First-principles data

* Ba7Ca(O2)8 in Cm: PBE0 formation energy per atom -1.92 eV per atom
* InPb2Sb in I-42d: r²SCAN+rVV10 formation energy per atom 0.13 eV per atom
* Al1 As1 Ga2 Te3 in Cm, monoclinic: TASK calculated smallest vertical gap minus fundamental gap at the TASK level 0.00 eV
* Ge1 La16 Pd15 Sb32 in I4̄2m, tetragonal: DFT (r2SCAN) average volume per atom 26.0 Å³ per atom
* NbBe4 in I4/mmm: DFT (r2SCAN) bulk modulus K 155 GPa
* Be1 Cu2 Sn1 Te4 in I4̄, tetragonal: hybrid DFT (HSE06) calculated minimum direct energy gap 0.96 eV, calculated energy gap including spin-orbit interaction 0.52 eV
* Rh36 Sc1 Sn23 in R3, rhombohedral: DFT (r2SCAN) bulk modulus K 160 GPa
* Ge1 La1 S3 in P2₁/c, monoclinic: hybrid DFT (HSE06) calculated minimum direct energy gap 3.12 eV, calculated energy gap including spin-orbit interaction 2.86 eV
* As3 Cu1 Si16 Sn12 in P1, triclinic: hybrid DFT (HSE06) calculated minimum direct energy gap 0.32 eV, calculated energy gap including spin-orbit interaction 0.15 eV
* InGaAl2O6 in Cm, (40-1) surface: DFT (r2SCAN) surface energy per unit area 1.10 J/m^2
* (100)-oriented Ag1 O32 Sn8 W7 surface in P1, triclinic: DFT (r2SCAN) surface energy per unit area 0.32 J/m^2
* (101)-oriented Ag1 Ga1 Te3 Zn1 surface in C222₁, orthorhombic: r²SCAN+rVV10 surface energy per unit area 0.41 J/m^2
* Ca2 Fe1 O6 Sb1 in P2₁/c, monoclinic: r²SCAN+U net magnetic moment μ 0.00 μB/atom
* O1-nickel dioxide: r²SCAN+U+rVV10 bulk modulus K 85 GPa
* As1 B1 Ge2 in I4̄2d, tetragonal: the study of doping limits (r²SCAN, against HSE06's band edges) n-type doping limit (E_CBM − EF) -0.12 eV, EF − EV at the p-type doping limit 0.08 eV, higher of the two doping limits, each measured into the gap from its band edge 0.08 eV
* Ba3SrRu2O9 in C2/c: r²SCAN+rVV10 average volume per atom 15.3 Å³ per atom
* As1 O4 Tl1 Zn1 in P2₁, monoclinic: r²SCAN+rVV10 G 18 GPa, tensile modulus 47 GPa
* BaLaAuS3 in Pnma: DFT (r2SCAN) bulk modulus K 42 GPa
* As3 Ge1 Si2 in C2/m, monoclinic: optB86b-vdW mass per unit volume 4.27 g cm⁻³, formation energy with respect to competing phases 9 meV/atom
* gallium phosphide: hybrid DFT (HSE06) calculated minimum direct energy gap 2.87 eV; vs measured: smallest direct gap 2.78 eV (298 K, at zone centre)
* (0001)-oriented N1 Sc2 surface in R3̄m, rhombohedral: DFT (r2SCAN) surface energy per unit area 1.48 J/m^2
* B3 Mn1 V1 in Cmcm, orthorhombic: DFT (r2SCAN) formation energy per atom -0.53 eV per atom
* In1 Mg4 Rh5 in R3̄m, rhombohedral: DFT (r2SCAN) net magnetic moment μ 0.00 μB/atom
* (100)-oriented Cu3 Ge1 Pd4 surface in I4/mmm, tetragonal: RPBE ΔE_O (RPBE) 1.15 eV, DFT-RPBE CO adsorption energy -0.97 eV, RPBE-calculated ΔE_ads(O) − ΔE_ads(CO) 2.12 eV
* Lu8 O32 Pr1 Y7 in Cm, monoclinic: DFT (r2SCAN) (remark: 4f moments left out) net magnetic moment μ 0.00 μB/atom
* Sc4 Si1 Te3 in P2/c, monoclinic: DFT (r2SCAN) specific surface energy of the easiest face in its most favourable termination 0.53 J/m^2, work function of the most stable termination of the lowest-energy surface 3.53 eV
* (0001)-oriented Mo1 O12 Y6 surface in R3̄, rhombohedral: DFT (r2SCAN) ionization potential 6.11 eV
* cation-ordered rock-salt lithium orthoniobate: the study of doping limits (r²SCAN, against HSE06's band edges) n-type doping limit (E_CBM − EF) 0.12 eV, EF − EV at the p-type doping limit 1.36 eV
* Cd1 Ge2 Pt7 in I4/mmm, tetragonal: DFT (r2SCAN) net magnetic moment μ 0.00 μB/atom
* Al1 C1 Zr3 in Cmcm, orthorhombic, dilute-limit Co incorporation: DFT (r2SCAN) Co solution energy E_sol 0.19 eV, enthalpy of solution of Co at saturation 0.80 eV, relaxation volume of the Co solute -6.1 Å3
* B4 Nb1 W2 in Immm, orthorhombic: DFT (r2SCAN) formation energy per atom -0.53 eV per atom
* AlGePo in R-3m: r²SCAN+rVV10 net magnetic moment μ 0.00 μB/atom